DFT results

formula; space group; functional; net spin moment [μB per atom]
Mn4FeCo2; I4/mmm; r²SCAN; 0.0
sodium iron sulfide (NaFeS₂); R3̄m; r2SCAN+rVV10; 0.0
BO₂Rb; Cmc2₁; r2SCAN+rVV10; 0.0
gallium telluride (GaTe); R3m; r2SCAN+D3; 0.0